DFT results

[DFT-r2SCAN] Cu [Fm-3m], cleavage through a sheet of S on Cu sites in the (111) plane, 6.03 S per nm² or 1 per 3 primitive cells of the plane, neutral cell, cut between atomic planes 2.06 Å apart (remark: not checked against measurements): change in rigid work of separation per S atom relative to the pure crystal = -1.46 eV, critical cleavage stress σc for rigid separation = 11.8 GPa, relative change in maximum cleavage stress compared with the pristine crystal = -46.4 %
[DFT-r2SCAN] AlN [P63mc], cleavage through a sheet of S on N sites in the (10-10) plane, wurtzite structure, 1.62 S per nm² or 1 per 4 primitive cells of the plane, neutral cell, cut between atomic planes 1.79 Å apart, with Al and N outermost on both sides (remark: not checked against measurements): change in rigid work of separation per S atom relative to the pure crystal = -3.65 eV, critical cleavage stress σc for rigid separation = 40.3 GPa, relative change in maximum cleavage stress compared with the pristine crystal = -9.6 %